Computed values

We ran PBEsol+D3(BJ) on the (001) surface of rock-salt ZnO (Fm-3m) (10.7 Å film) and found that its ionization potential is 4.8 eV. Measurements on ZnO (P63mc) find an ionisation energy of 8 eV (approximate).

When an antimony-on-germanium substitution (Sb_{Ge}) (site 6 of 6) in ordered Si₀.₅Ge₀.₅ (P1) (on 1 of 24 sublattice sites) is calculated with PBE, the substitution energy is 0.9 eV.

When the (100) surface of alpha-MgH2 (P42/mnm) (6.7 Å film) is calculated with PBEsol, the surface energy is 0.7 J/m².

When the (010) surface of shcherbinaite (V₂O₅) (thickness t = 17.3 Å) is calculated with PBEsol, the mean distance to the nearest neighbour is 1.691 Å, the distance between the film's outermost nuclei is 15.92 Å and the shortest distance between two atoms is 1.578 Å.

When KLaTi₂O₆(100) surface (I4̄2m) (thickness t = 11.1 Å) is calculated with PBEsol (remark: doubtful: it includes the strain energy of another functional's geometry), the surface energy is 0.9 J/m².

We ran PET-OMat-S (machine-learned potential) on PdTe₂(001) surface (Pa3̄) (thickness t = 10.0 Å) and found that its surface energy is 0.2 J/m².

We ran r²SCAN on Co₃Ni₃Sn₄S₄ (Cm) and found that its formation energy is -0.3 eV per atom.

When a fluorine-on-oxygen substitution (F_{O}) (site 1 of 2) in Rb₃TaO₈ (I4̄2m) (on 1 of 16 sublattice sites) is calculated with LDA, the substitution energy is -1.9 eV.

When zinc-blende HgSe(110) surface (thickness t = 13.0 Å) is calculated with r2SCAN+rVV10, the electron affinity is 5.0 eV.

When ordered Cd₀.₅Mg₀.₅S₀.₇₅Te₀.₂₅ (Pm) is calculated with PET-MAD-S 1.6 (machine-learned potential), the elastic Debye temperature is 231.3 K.

When a (001)-cut slab of SnSe (t ≈ 12 Å, outermost Se atoms replaced with Te) is calculated with rev-vdW-DF2, the mean distance to the nearest neighbour is 2.917 Å, the height between the outermost atoms is 9.405 Å and the distance from a replaced site to the nearest atom of the rest of the film is 3.049 Å.

When a two-dimensional structure of GeSb₂Te₄ (R3m) (number of layers: 1) is calculated with rVV10 (remark: doubtful), the electron affinity is 5.0 eV.